First-principles data

PBE predicts that a (110) slab of NaCl-type strontium telluride (9.4 Å slab) has an ionization potential of 4.2 eV.